## In2Ge2Ga2Te5Se (Amm2, No. 38)
PET-MAD-S 1.6 (machine-learned potential) results
remark: doubtful: the cell and its end members may not have kept one structure
enthalpy of mixing ΔH_mix from the I4mm end members InGeGaTe3 and InGeGaSe3: 15.67 meV/atom

## In2Ge2Ga2TeSe5 (Amm2, No. 38)
PET-MAD-S 1.6 (machine-learned potential) results
remark: doubtful: the cell and its end members may not have kept one structure
enthalpy of mixing ΔH_mix from the I4mm end members InGeGaTe3 and InGeGaSe3: -1.424 meV/atom